First-principles data

crystal; system; theory; remark; result
Cl atom loss from gaseous TeCl(SH) to form Te(SH); -; B2GP-PLYP-D3(BJ)//ωB97X-D3(BJ); not checked against measurements; bond dissociation energy at 0 K 2.52 eV
SiO₂(101) surface (α-cristobalite) bearing 4.9 OH/nm² as single silanols; reaction O-H* + SiMe3(NC4H8) → O-SiMe3* + pyrrolidine (first ligand exchange), 1.63 nm² simulation cell; r²SCAN+rVV10; "not checked against measurements; the by-product is still bonded"; ΔE_rxn from the separated reactants to the adsorbed products, prior to desorption -0.61 eV
(2×1) phase of H-covered Si(001); band of the Ge-H stretch of GeH bonded to Ge and two Si (2 modes per cell) at the reacting site before the step BH3(g) + H* → BH2* + H2(g) (at a surface Ge atom next to Ge), slab model with a cell area of 2.4 nm²; PBEsol; not checked against measurements; infrared band strength per cell for out-of-plane polarisation 43 km/mol
gas-phase ion-pair formation e⁻ + B(OMe) → B⁺ + OCH3⁻ + e⁻; -; ωB97M-V//ωB97X-D3(BJ); not checked against measurements; thermochemical onset at 0 K 13.09 eV